The carbon–nitrogen anti-site defect pair in Al5C3N in P63mc (charge: 0) was studied in r²SCAN, where its energy to exchange two nearby atoms equals -0.76 eV.
Within r²SCAN, the germanium–manganese anti-site defect pair in hexagonal Mn3Ge in P63/mmc (charge: 0) is found to have an energy to exchange two nearby atoms of 1.20 eV.
The barium–copper anti-site defect pair in Ba2Cu2O3 in C2/m (charge: 0) was studied in r²SCAN (remark: ends as another defect, in which an exchanged atom lies far from the site that it was given), where its energy to exchange two nearby atoms equals 1.79 eV.
The copper–antimony anti-site defect pair in příbramite (CuSbSe2) in Pnma (charge: 0) was studied in r2SCAN+rVV10, where its energy to exchange two nearby atoms equals 1.80 eV.
The calcium–iridium anti-site defect pair in CaIrF6 in R-3 (charge: 0) was studied in r²SCAN, where its energy to exchange two nearby atoms equals 2.70 eV.
Within r2SCAN+rVV10, the indium–zinc anti-site defect pair in defect chalcopyrite ZnIn2Se4 (charge: 0) is found to have an energy to exchange two nearby atoms of 0.26 eV.
Co and Si on each other's sites in Hf3Co2Si3 in Cmcm (charge: 0) was studied in r²SCAN, where its energy to exchange two nearby atoms equals 1.98 eV.
The boron–tantalum anti-site defect pair in Ta3B4 in Immm (charge: 0) was studied in r²SCAN (remark: ends as another defect, in which an exchanged atom lies far from the site that it was given), where its energy to exchange two nearby atoms equals 8.84 eV.